Simulation summary

| formula | symmetry | system | functional | vacuum work function [eV] | measured |
|---|---|---|---|---|---|
| RhVTe2 | P21/m | (100) surface | r2SCAN+rVV10 | 4.86 | - |
| Sr2HfS3 | P63/mmc | (10-10) slab | r2SCAN+rVV10 | 2.40 | - |
| WReC2 | P63/mmc | (21-30) slab | r²SCAN | 4.61 | - |
| TaMnAl | Cmcm | (101) slab | r²SCAN | 4.39 | - |
| B2 VRu | Pm-3m | (110) surface | r²SCAN | 4.80 | - |
| D019 TiCo3 | - | (0001) slab | r²SCAN | 4.96 | - |
| Sc2Ni3Si | P63/mmc | (11-22) surface, no spin | r²SCAN | 3.93 | - |
| Hf3PtC2 | P63/mmc | (10-10) surface | r²SCAN | 3.91 | - |
| VMn2C | Pnma | (101) slab | r²SCAN | 3.86 | - |
| La4GdO7 | R-3m | (01-18) surface | r²SCAN | 2.25 | - |
| W2AlB2 | Cmmm | (010) slab | PBEsol | 4.13 | - |
| B20 CoSi | P213 | (100) surface, no spin | r²SCAN | 4.56 | CoSi (P213): work function = 4.87 eV (polycrystal) |
| Fe7Co3Al10 | P2/m | (001) slab | r²SCAN | 4.32 | - |
| KBaFe3CoAs4 | Ccc2 | (010) surface | r²SCAN | 1.40 | - |
| MnGeTe3 | C2/m | (001) surface | r²SCAN | 5.10 | - |
| Pm3Ag2 | P4/mmm | (110) slab | r²SCAN | 3.04 | - |